According to r2SCAN, Rb3BAs2 in C2/c has a ΔEf of -0.50 eV/atom.
According to RPBE, Ag7Al2 in P-3m1 has an O adsorption energy (RPBE) of 0.22 eV, an E_ads of CO (RPBE) of -0.21 eV and a RPBE adsorption energy difference ΔE_O − ΔE_CO of 0.43 eV.
According to r2SCAN+rVV10, monoclinic Cd(C4H4N2)(SCN)2(001) surface in P21/m has a depth of the conduction band minimum below the vacuum level in semilocal DFT of 2.93 eV and an IE (semilocal DFT) of 5.70 eV.
At the r2SCAN level, the (10-14) surface of KHoO2 in R-3m (remark: 4f levels left out) shows an IP of 4.05 eV.